wurtzite aluminium nitride (P6_3mc), complex formed by Ga incorporated on the Al sublattice and a N vacancy defect, charge 0, spin 1/2, about C1 symmetry, nucleus: Ga with 3 N at 1.97 to 2.00 Å, part of the defect and with the most spin / DD-PBE0 on HSE06 geometries / site spin magnetisation (Voronoi-cell integration): 0.263 electrons
HfO2 (Pca21), Si on Hf's site next to Si on Hf's site, charge +1, spin 1/2, about C1 symmetry, nucleus: Si with 4 O at 1.64 to 1.67 Å, part of the defect, 2.84 Å from the atom with the most spin / DD-PBE0 on HSE06 geometries (remark: a lower, rearranged state exists; the electron may be partly the host's own) / site spin magnetisation (Voronoi-cell integration): -0.003 electrons
β-trisilicon tetranitride, Ag incorporated on the Si sublattice, charge -1, spin 1, about Cs symmetry, nucleus: Si with 4 N at 1.67 to 1.74 Å, 3.2 Å from the atom with the most spin / DD-PBE0 on HSE06 geometries / site spin magnetisation (Voronoi-cell integration): 0.003 electrons
4H-carborundum, complex formed by Cl incorporated on the C sublattice and Sc incorporated on the Si sublattice, 4H polytype, charge +1, spin 1/2, on the quasi-cubic site of C and the quasi-cubic site of Si, about Cs symmetry, nucleus: Si with 4 C at 1.87 to 1.90 Å, 3.15 Å from the atom with the most spin, mean of 2 alike / DD-PBE0 on HSE06 geometries / site spin magnetisation (Voronoi-cell integration): 0.019 electrons
alpha-germanium, In-vacancy complex, at the measured lattice, charge 0, spin 1/2, about C2h symmetry, nucleus: Ge with 3 Ge at 2.46 to 2.50 Å and 1 In at 2.87 Å, with the most spin, mean of 2 alike / HSE06 (remark: probably depends on the cell's size; sensitive to the k-mesh) / site spin magnetisation (Voronoi-cell integration): 0.159 electrons / site-projected net spin of s character (PAW sphere): 0.028 electrons / atomic p spin population ρ_p (PAW sphere): 0.074 electrons
zinc-blende gallium monoarsenide (F-43m), complex formed by a Ga antisite on the As site and Si incorporated on the As sublattice, charge +1, spin 1, about Cs symmetry, nucleus: As with 4 Ga at 2.42 to 2.47 Å, 4.03 Å from the atom with the most spin, mean of 2 alike / HSE06 (remark: the ground state is unsure) / site spin magnetisation (Voronoi-cell integration): 0.057 electrons / site-projected net spin of s character (PAW sphere): 0.001 electrons / atomic p spin population ρ_p (PAW sphere): 0.032 electrons / N_d↑ − N_d↓ in the atom's PAW sphere: 0.001 electrons
hafnon (hafnium(IV) silicate), complex formed by F incorporated on the O sublattice and an O vacancy defect, charge 0, spin 1/2, about Cs symmetry, nucleus: Si with 2 O at 1.69 Å, with the most spin / HSE06 (remark: this charge is never the stable one) / site spin magnetisation (Voronoi-cell integration): 0.411 electrons / site-projected net spin of s character (PAW sphere): 0.006 electrons / atomic p spin population ρ_p (PAW sphere): 0.160 electrons / N_d↑ − N_d↓ in the atom's PAW sphere: 0.015 electrons
cubic yttrium sesquioxide (Ia-3), complex formed by F incorporated on the O sublattice and Zr incorporated on the Y sublattice, charge -1, spin 1/2, on the Y site with 6 O at a mean 2.28 Å, about C1 symmetry, nucleus: Y with 5 O at 2.22 to 2.35 Å and 1 F at 2.31 Å, with the most spin / PBEsol on HSE06 geometries / site spin magnetisation (Voronoi-cell integration): 0.191 electrons
quartz (silicon(IV) oxide) (P3_221), complex formed by Al incorporated on the Si sublattice and Sn incorporated on the Si sublattice, charge +1, spin 1, about C1 symmetry, nucleus: Si with 4 O at 1.59 to 1.68 Å, 4.39 Å from the atom with the most spin / HSE06 (remark: HSE06, which gave the structure, may spread the hole too far) / site spin magnetisation (Voronoi-cell integration): -0.015 electrons / site-projected net spin of s character (PAW sphere): -0.003 electrons / atomic p spin population ρ_p (PAW sphere): -0.010 electrons / N_d↑ − N_d↓ in the atom's PAW sphere: -0.005 electrons
wurtzite gallium mononitride (P6_3mc), W incorporated on the Ga sublattice, charge +1, spin 1, about C3v symmetry, nucleus: W with 4 N at 1.98 to 2.03 Å, part of the defect and with the most spin / r2SCAN on HSE06 geometries / site spin magnetisation (Voronoi-cell integration): 1.410 electrons
zinc-blende gallium monophosphide (F-43m), complex formed by O incorporated on the P sublattice and Si incorporated on the Ga sublattice, charge -1, spin 1/2, about C1 symmetry, nucleus: P with 4 Ga at 2.35 to 2.57 Å, 5.22 Å from the atom with the most spin / DD-PBE0 on HSE06 geometries (remark: this charge is never the stable one) / site spin magnetisation (Voronoi-cell integration): 0.055 electrons
rutile SnO2 (P42/mnm), Al on Sn's site next to N on O's site, charge -1, spin 1/2, about C2v symmetry, nucleus: Sn with 5 O at 2.07 to 2.09 Å and 1 N at 2.11 Å, 2.11 Å from the atom with the most spin, mean of 2 alike / PBEsol on HSE06 geometries / site spin magnetisation (Voronoi-cell integration): -0.005 electrons